1. rhombohedral MgLa$_{2}$HfO$_{6}$ [R3]: RPA@r2SCAN (remark: doubtful: it includes the strain energy of another functional's geometry) E$_{form}$ -3.60 eV/atom
2. Pd2CuAl [I4/mmm]: r2SCAN+rVV10 N(E) within ~0.2 eV of E$_{F}$ 0.229 states/eV per atom, average v$_{F}$ 10.38 10⁵ m/s
3. TiZrWN3 [P-6]: r2SCAN meta-GGA N(E) within ~0.2 eV of E$_{F}$ 0.510 states/eV per atom, intraband plasma frequency ω$_{p}$ (isotropic average) 3.304 eV, in-plane Drude plasma frequency 3.480 eV, bare c-axis plasma frequency ω$_{p}$,c 2.920 eV, ρ$_{0λ}$ averaged over transport directions 15.25 10⁻¹⁶ Ω m², ρ$_{0λ}$ within the basal plane 14.09 10⁻¹⁶ Ω m²
4. MgGa [P-6m2]: DFT (PBEsol) N(E) within ~0.2 eV of E$_{F}$ 0.367 states/eV per atom, average v$_{F}$ 12.27 10⁵ m/s, G$_{H}$ 16.11 GPa, Young's modulus E in the Hill approximation 43.65 GPa, C$_{11}$ 63.55 GPa, C$_{12}$ 37.48 GPa
5. tetragonal SrLa$_{2}$Hg$_{3}$ [P4/mmm]: r2SCAN meta-GGA calculated energy gap 0.00 eV
6. cubic Rb$_{2}$MgCdF$_{6}$ [Fm$\bar{3}$m]: optB88-vdW (remark: doubtful) hole effective mass (harmonic mean over directions) 7.985 m0
7. 2H-CuAlO$_{2}$: mBJ calculated minimum direct band gap 3.247 eV
8. orthorhombic ordered Cd$_{0.5}$Zn$_{0.5}$Te [Pmm2], +2% biaxial strain in (001), no Poisson relaxation: DFT (PBEsol) lowest q = 0 optical phonon frequency ν$_{opt}$ (minus sign if imaginary) 29.35 cm-1
9. rhombohedral CdZnSeTe [R3m], +1.6% biaxial strain in (10$\bar{1}$0), no Poisson relaxation: DFT (PBEsol) strain energy 4.502 meV per atom, direction-averaged in-plane stress σ$_{ip}$ (positive for tension) 1.781 GPa
10. MgRuO4F [C2/m]: PBEsol+SOC N(E) within ~0.4 eV of E$_{F}$ 0.504 states/eV per atom, largest local magnetic moment (spin contribution) 0.486 μ_B, maximum absolute m$_{orb}$ over all atomic sites 0.031 μ_B
11. tetragonal LaRuZnB$_{2}$ [I$\bar{4}$m2]: DFT-LDA cell volume per atom 14.3 Å³ per atom
12. trigonal SrOsRuO$_{6}$ [P312]: HSE06 hybrid DFT (remark: doubtful: the cells may be in different spin or electronic states, so their differences needn't come from the stated change; without LO-TO splitting) ω$_{max}$(Γ) 716 cm-1